Simulation summary

crystal  space group  theory  theoretical band gap [eV]
Co2NbSi  I4/mmm, #139  DFT (r2SCAN)  0.00